Calculated properties

- hydroxylated wurtzite ZnO(0001) (5.6 bridging OH/nm²), reaction aniline → NHPh* + H* (by N-H scission), supercell area of 1.08 nm²: r²SCAN+rVV10 (remark: this method missed its lab check on barriers; includes a rearrangement of the surface; the polar slab has an unscreened field) activation barrier from the adsorbed state 0.38 eV
- Ga2O3 in the amorphous state, O atom (bonded to 3 Ga; 3.47 Å from the defect) at interstitial H (charge +1; as a hydroxyl; nearest metals Ga at 2.4 Å, Ga at 2.5 Å, Ga at 2.5 Å, Ga at 2.7 Å and Ga at 2.8 Å): LAK on r²SCAN geometries (remark: such values missed their lab check; a learned potential made the glass) ¹⁷O C_Q 5.77 MHz
- (0001)-oriented β-Si3N4 with surface concentrations of 6.0 × 10¹⁴ NH2/cm² and 6.0 × 10¹⁴ NH/cm², N atom (in Cl4H5HfN3Ta; bonded to 2 H, Ta and Hf) of the adsorbed product of the step Hf-N-H* + TaCl5 → Hf-N-TaCl4* + HCl (earlier: HfCl4 binds at N-H and loses Cl as HCl, then NH3 replaces the grafted group's Cl with NH2, releasing HCl (three times)), coverage = 0.67/nm2: r²SCAN ΔSCF on r²SCAN+rVV10 geometries (remark: its lab check passed, but had no case like this; the product may have lower forms) N 1s core-level binding energy (CLBE, from the surface's pre-adsorption vacuum level, aligned to one measured peak) 401.72 eV, binding energy offset of the nitrogen 1s photoemission peak from the substrate's own peak 1.30 eV, N 1s initial-state shift vs. the substrate line 0.68 eV, final-state contribution to the N 1s core-level shift relative to the substrate peak 0.62 eV
- gaseous cyclo[C(CH3)CH2CH2CHCHCH]: PBE0-D3(BJ) nearest-neighbor C-H distance 1.080 Å, maximum C-H bond length 1.10 Å, shortest C-C distance 1.330 Å, d_max(C-C) 1.52 Å
- the gas-phase dissociative electron attachment e⁻ + IrO(OH)2 → Ir(OH)2⁻ + O: B2GP-PLYP-D3(BJ)//ωB97X-D3(BJ) (remark: not checked against measurements) 0 K thermochemical threshold energy 3.09 eV
- added carbon atom in amorphous Ta36Si14N50, averaged over cells, excluding ZPE: PBEsol on rescaled r²SCAN geometries (remark: not checked against measurements; the glass itself settled at a site, which makes this unsure; a learned potential made the glass) solution energy at the most stable site (per atom, from diamond) 0.16 eV
- SiO2 on Si0.75Ge0.25(110) strained to the silicon lattice, Si dangling bond (backed by three Si, a centre of the Pb family) near the interface, 0.7 Å into the Si0.75Ge0.25 from interface 2, total charge 0, reaction: Si• + H2 → Si-H + H: RPBE + transition-state theory with a kT/h prefactor (remark: one path at one site in one model; the released atom ends up bonded, not free; the same calculation in HSE06 missed its lab check) log10(k_forward [s⁻¹]), ZPE included, at 125 °C 3.4, log10(k_forward [s⁻¹]), ZPE included, at 400 °C 7.5, log10(k_rev/s⁻¹) with zero-point energy correction at 125 °C 6.4, log10(k_rev/s⁻¹) with zero-point energy correction at 400 °C 9.3
- reaction Co(CH3CH(CH2)CH3)Cl* → CoCl* + CH3CH(CH2)CH3* on Al/Co-terminated CoAl(110): RPBE//rev-vdW-DF2 (remark: the program warned about an electronic state; the top lies below the separated reactants or products) Ea from the adsorbed reactant -0.06 eV
- regular C-C bond with added 2 H near the interface of SiO2 on the polar faces of 4H-SiC (model 4), 1.1 Å deep in 4H-SiC, interface 1, Si-face (0001) 4H-SiC/SiO2: hybrid DFT (HSE06) (remark: one site in one model; the defect moves or rebonds away from this site) M_tot (spin) for charge state 0 0.00 μ_B
- reaction MeCpH* → (MeCp)* + H* on Ir(111), MeCpH: 1-methylcyclopentadiene: rev-vdW-DF2 (remark: this method missed its lab check) Ea from the adsorbed reactant 0.58 eV, energy of the activated complex relative to the reactant in the gas phase -1.93 eV
- normal-density amorphous SiO2 generated by bond switching, reaction Si-O + NH3 → Si-NH2 + H-O of one molecule with one Si-O bond, one bond chosen as representative, 1.62 Å long, coordination 4 O at the attacked Si and 2 Si at the leaving O, angle at that O 157°: r²SCAN on r²SCAN+rVV10 geometries (remark: barely checked against measurements; the glass is a bond-switching model; probably about 0.2 eV too low, to judge by coupled cluster on molecules) E(TS) − E(free molecule) − E(empty glass) 2.23 eV, E_act with respect to the molecule's most favorable state next to the bond 2.23 eV
- a single Ru adatom on one layer of pseudomorphic Zn on Cu(100): transition-state theory on r²SCAN+rVV10 (remark: not checked against measurements; the adatom is metastable, as it's lower once it enters or rearranges the surface; the adatom is partly embedded, or the surface buckles under it; functionals disagree on its spin; the added element's arrangement is assumed; the prefactor is assumed, and may be tenfold off) exchange frequency per pathway with a surface atom at 25 °C 110 s⁻¹, exchange frequency per pathway with a surface atom at 100 °C 21000 s⁻¹, exchange frequency per pathway with a surface atom at 250 °C 8.3e+06 s⁻¹, exchange frequency per pathway with a surface atom at 400 °C 2.5e+08 s⁻¹
- gaseous GaCl(NMe3), name: chloro(trimethylamine)gallium: ωB97X-D3(BJ) interatomic distance d(Ga-Cl) 2.268 Å, interatomic distance d(Ga-N) 2.480 Å, angle Cl-Ga-N 89 deg
- polar orthorhombic HfO2 (space group Pca2₁), (111)-oriented film under +1% epitaxial (biaxial) strain, coherent polarization switching through the tetragonal phase: DFT-PBEsol (remark: the same calculation in r2SCAN+rVV10 missed its lab check; real films switch at far lower fields) intrinsic coercive field for forward switching, from the steepest slope of the energy path 17.6 MV/cm, Ec,int from the path's maximum slope, backward direction 17.7 MV/cm
- interstitial N in the Rh(100) subsurface, N areal density 1.7 nm⁻², energetically preferred site in the top 2.15 Å of the solid: rev-vdW-DF2 h_N above the clean-surface top atomic plane -0.51 Å, d_min(N–Rh) 1.87 Å, net Bader charge of N -0.71 e
- non-crystalline InGaZnO4 formed by cooling at 3 kelvin per picosecond, O atom (bonded to 1 In, 1 Ga and 2 Zn at 1.86 to 2.17 Å) (the lower in coupling of 2 such), sample 1, generated by quenching, no defect introduced: DFT (r2SCAN) (remark: such values missed their lab check; a learned potential made the glass) ¹⁷O C_Q 2.39 MHz, quadrupole asymmetry parameter η 0.15
- oxygen vacancy in amorphous Ga–Zn–O (Ga:Zn = 2:1), site-averaged value: r²SCAN + transition-state theory (remark: a learned potential made the glass; not checked against measurements) log10(rate/s⁻¹) at T = 100 °C, vacancy migration by the lowest-barrier single hop, charge +2 3.0, log10(rate/s⁻¹) at T = 250 °C, vacancy migration by the lowest-barrier single hop, charge +2 5.9, log10(rate/s⁻¹) at T = 400 °C, vacancy migration by the lowest-barrier single hop, charge +2 7.6
- amorphous WO3 with 4.1 OH per nm² (a model of tungsten's native oxide), reaction O-H* + MoOF4 → O-MoOF3* + HF, 1.46 nm² cell: rev-vdW-DF2//r²SCAN+rVV10 (remark: not checked against measurements; one patch of a glass that a learned potential made) reaction energy from the separated reactants to the adsorbed products -0.46 eV, reaction energy from the separated reactants to the separated products 0.46 eV, reaction energy between isolated reactants and isolated products, surface annealed -0.04 eV, byproduct desorption energy, E_des 0.92 eV
- amorphous In-Ga-Zn-O (In:Ga:Zn = 1:1:2), Zn atom (bonded to 4 O; 3.84 Å from the defect) at an O vacancy (charge +2; the missing O was bonded to 2 In and 2 Zn; nearest metals Zn at 2.0 Å, In at 2.4 Å, In at 2.4 Å, Zn at 3.0 Å and Ga at 3.4 Å): LAK on r²SCAN geometries (remark: such values missed their lab check; a learned potential made the glass; includes a lasting rearrangement of the glass) ⁶⁷Zn NMR quadrupolar coupling parameter C_Q -10.4 MHz
- VSi2 [P6222], free-standing 0.46 nm diameter [2-1-10] nanowire, 6 atoms per repeat, as V2Si4: DFT (r2SCAN) (remark: magnetic here, unlike the bulk, perhaps spuriously; its moments gain little, and may vanish with more k-points) electronic DOS per atom at the Fermi energy (smearing applied, Fermi energy in the bandgap) 0.000 states/(eV atom)
- theta-Ni2Si [P63/mmc], r2SCAN structure: hybrid DFT (HSE06) (remark: the lattice has imaginary phonons at 295 K in one or more functionals) resistivity–mean free path product for transport along a, constant-λ approximation 7.89 ×10⁻¹⁶ Ω m², resistivity–mean free path product for transport along c, constant-λ approximation 8.63 ×10⁻¹⁶ Ω m², ρλ product (constant mean free path, from the direction-averaged conductivity) 8.12 ×10⁻¹⁶ Ω m²
- the gas-phase reaction SiCl3(CH2CH2CH3) + Si(NH2)(OSiH3)3 → Si(OSiH3)3(NHSiCl2(CH2CH2CH3)) + HCl, second reactant: a molecular model of an amino group on oxide; surface modeled: silicon oxynitride: ωB97X-D3(BJ) length of the newly formed Si–N bond in the first product 1.71 Å, Mayer bond order of the new Si-N bond in the first product 1.18, Hirshfeld partial charge on Si at the reaction center of the first product 0.41 e, r_H–Cl (new bond in product 2) 1.28 Å, BO_Mayer(H–Cl) of the new bond in product 2 0.99
- aqueous [WF5(H2O)], octahedral, doublet: B3LYP-D4/C-PCM with no outer waters O–H bond length of the H with the most positive partial charge 0.976 Å, E_ZPE 91.4 kJ/mol, number of atoms coordinated to W 6
- bare Ru(0001), reaction RuO4 → RuO3* + O* at a full inhibitor layer of butyl(dimethylamino)dimethylsilane (bound by SiMe2(nBu)(NMe2) → SiC8H20N* + ½ H2; 1.9 per nm²), less one molecule per cell,, 1.57 nm² cell: optB88-vdW//r²SCAN+rVV10 (remark: not checked against measurements; an unconfirmed saddle) energy of the transition state with respect to the separated reactants -4.78 eV, increase in TS energy caused by the inhibitor, relative to the uninhibited surface, each at its best site -0.22 eV